Calculations on an O atom (bonded to 2 In and 1 Ga at 1.84 to 2.16 Å) in amorphous InGaZnO4 (cooled at 3 K/ps) (defect-free, quenched sample 2) with HSE06 on r²SCAN geometries (remark: such values missed their lab check; a learned potential made the glass) yield a ¹⁷O C_Q of 5.08 MHz.